Simulation summary

SrCaZnBiAs [#36] was studied in DFT-r2SCAN, where its mean atomic volume equals 28 Å3/atom.

HfZr2S2Se2Te2 [#8] ((001) plane strained biaxially by +1.2%) was studied in rVV10, where its mean atomic volume equals 28 Å3/atom.